First-principles data

Formula & Functional & Height of Cu above the clean surface's top atoms [Å] & Displacement of Cu from the lattice site [Å] & Distance from Cu to the nearest N [Å] & Distance from Cu to the nearest Ti [Å] & Bader charge of Cu [e] & Largest displacement of a host atom [Å] \\
\hline
Cu on one Ti site 0.2 Å below the TiN(100) surface & rev-vdW-DF2 & 0.21 & 0.39 & 2.10 & 2.88 & 0.67 & 0.08 \\